DFT results

| formula | system | theory | remark | result |
|---|---|---|---|---|
| Langmuir–Hinshelwood step acac(a) + CH3OH(a) → Hacac(a) + CH3O(a) over Mo(111) | Hacac: acetylacetone (enol), acac: acetylacetonate | harmonic transition-state theory on r²SCAN+rVV10//rev-vdW-DF2 | the same calculation in rev-vdW-DF2 missed its lab check on barriers; the saddle has no imaginary mode on a rigid slab | log10 of the forward reaction rate per site in s⁻¹ at unit coverages and 200 °C 11.4; log10 of the forward reaction rate per site in s⁻¹ at unit coverages and 300 °C 11.5; log10 of the forward reaction rate per site in s⁻¹ at unit coverages and 400 °C 11.6; log10 of the reverse rate constant in s⁻¹ at 300 °C, per site at unit coverages 11.2 |
| reaction Ru(acac)2(CO)2* → Ru(acac)2(CO)* + CO* on Ru(0001) precovered with 5.7 NH per nm² | 1.59 nm² cell, acac: acetylacetonate | harmonic transition-state theory on RPBE//rev-vdW-DF2 | may be too fast, as any rise to the separated fragments isn't counted; the reactant is unbound in this method, so this means little | decadic logarithm of the forward rate coefficient in s⁻¹ at 200 °C 10.6; decadic logarithm of the forward rate coefficient in s⁻¹ at 300 °C 10.9; decadic logarithm of the forward rate coefficient in s⁻¹ at 400 °C 11.1 |
| the reaction CHCHCHC* + O* → CCHCHC* + OH* on Rh(111) | - | harmonic transition-state theory on optB88-vdW//rev-vdW-DF2 | the same calculation in rev-vdW-DF2 missed its lab check on barriers | log10 of the forward reaction rate per site in s⁻¹ at unit coverages and 200 °C -0.3; log10 of the forward reaction rate per site in s⁻¹ at unit coverages and 300 °C 2.1; log10 of the forward reaction rate per site in s⁻¹ at unit coverages and 400 °C 3.8; log10 of the reverse rate constant in s⁻¹ at 300 °C, per site at unit coverages 2.1 |
| loss of one H atom from adsorbed CH2C(CH2)O to the Ir(111) surface, leaving CH2C(CH)O* and H* | - | harmonic transition-state theory on r²SCAN+rVV10//rev-vdW-DF2 | the same calculation in rev-vdW-DF2 missed its lab check on barriers | decadic logarithm of the forward rate coefficient in s⁻¹ at 200 °C 2.5; decadic logarithm of the forward rate coefficient in s⁻¹ at 300 °C 4.5; decadic logarithm of the forward rate coefficient in s⁻¹ at 400 °C 5.9; log10 of the reverse rate constant in s⁻¹ at 300 °C, per site at unit coverages 8.1 |